Simulation summary

HSE06 on r2SCAN geometries run on amorphous InGaZnO4 (cooled at 270 K/ps), O atom (bonded to 2 In, 1 Ga and 1 Zn; 3.55 Å from the defect) at interstitial H (charge +1; as a hydroxyl; nearest metals Zn at 2.5 Å, Zn at 2.5 Å, In at 2.7 Å, Ga at 3.0 Å and Ga at 3.0 Å) (remark: such values missed their lab check; a learned potential made the glass) finished: electric quadrupole coupling constant C_Q of the O-17 nucleus = 5.82 MHz